YAgO2 [P6_3/mmc]
functional: r2SCAN meta-GGA
remark: without LO-TO splitting
highest phonon wavenumber at q = 0 (without LO–TO splitting): 650 cm-1

Zr6CO5 [P4/mmm]
functional: HSE06 hybrid DFT
computed energy band gap: 0.00 eV

ZrIrCoAl [F-43m], -1.2% biaxial strain in the (001) plane
functional: WC
density of states N(E) averaged over approximately EF ± 0.2 eV: 0.386 states/eV per atom
average band velocity magnitude at EF: 3.571 10⁵ m/s
spin polarization P close to the Fermi level: 57.74 %
largest atomic spin magnetic moment: 0.940 Bohr magnetons

SrAuGe3 [I4mm]
functional: r2SCAN meta-GGA
volume per atom: 21.7 A^3/atom

rutile MoO2 [P42/mnm]
functional: DFT (PBEsol)
net magnetic moment μ: 0.62 μB/atom

TaRu2Pt [I-4m2]
functional: DFT (PBEsol)
B0: 306 GPa

B6AsP3Sb2 [P1]
functional: DFT (PBEsol)
empirically predicted hardness HV: 18.81 GPa
speed of sound (longitudinal, polycrystalline): 7.980 km/s
transverse acoustic velocity vT in polycrystalline form: 5.092 km/s
ΘD (elastic): 696.0 K

AuCoS2 [P63/mmc]
functional: DFT (PBEsol)
lowest optical phonon frequency at Γ (imaginary shown as negative): 42.64 cm-1

ZnAu2Al [P4/mmm]
functional: HSE06 hybrid DFT
formation enthalpy: -0.29 eV atom⁻¹

Sr2N2Cl [C2/c], -2% (001) biaxial strain
functional: MACE-MPA-0 (machine-learned potential)
lowest optical phonon frequency at Γ (imaginary shown as negative): 81.21 cm-1

antiperovskite Co4N, +2.4% (001) biaxial strain
functional: HSEsol
remark: doubtful: the cells may be in different spin or electronic states, so their differences needn't come from the stated change
net magnetic moment μ: 1.39 μB/atom

Cd4HgSSe4 [R3m]
functional: PET-MAD-S 1.6 (machine-learned potential)
lowest optical phonon frequency at Γ (imaginary shown as negative): 20.10 cm-1

Ca4Zn3HgAs4 [P1]
functional: DFT (PBEsol)
volume per atom: 22.8 A^3/atom

PtTe5 [P-1]
functional: BEEF-vdW
density of states N(E) averaged over approximately EF ± 0.4 eV: 0.423 states/eV per atom

ordered Mg0.8Zn0.2O [C2/m]
functional: PET-MAD-S 1.6 (machine-learned potential)
B0: 162 GPa

Zr4RuRh [P4/mmm]
functional: HSE12s
density of states N(E) averaged over approximately EF ± 0.2 eV: 0.594 states/eV per atom

ScGa2 [Cmcm]
functional: DFT (PBEsol)
remark: without LO-TO splitting
highest phonon wavenumber at q = 0 (without LO–TO splitting): 273 cm-1

Cs3WO3F3 [R3]
functional: DFT (PBEsol)
εs: 9.4

FePbF6 [R-3]
functional: DFT (PBEsol)
transverse acoustic velocity vT in polycrystalline form: 2.199 km/s
ΘD (elastic): 274.6 K

Mn2Sb [P4/nmm]
functional: MS-B86bl
remark: not the ground state
density of states N(E) averaged over approximately EF ± 0.2 eV: 0.557 states/eV per atom
spin polarization P close to the Fermi level: -11.99 %
largest atomic spin magnetic moment: 3.798 Bohr magnetons
experiment: ordered moment = 2.1 μB (for Mn, site I, neutron diffraction)

Mg2GeO4 [Fd-3m], -3% uniaxial strain along [001]
functional: HSE06 hybrid DFT
computed smallest valence-to-conduction band gap at the same k-point: 5.329 eV
E_strained − E_unstrained: 6.442 meV atom⁻¹
σ (uniaxial, tension positive): -6.782 GPa
experiment: Mg2GeO4 (spinel, Fd-3m): optical gap = 5.1 eV (film, spectroscopic ellipsometry)

Sc2Pt3Zn [P-3m1]
functional: rev-vdW-DF2
density of states N(E) averaged over approximately EF ± 0.2 eV: 0.523 states/eV per atom

Mg2Pd3In [R-3m]
functional: MACE-MPA-0 (machine-learned potential)
B0: 86 GPa

Cd6S5Se [P3m1]
functional: Stillinger-Weber (force field)
second-order elastic constant C44: 36.97 GPa
isotropic Poisson ratio (VRH): 0.229
speed of sound (longitudinal, polycrystalline): 4.745 km/s
transverse acoustic velocity vT in polycrystalline form: 2.815 km/s
ΘD (elastic): 316.1 K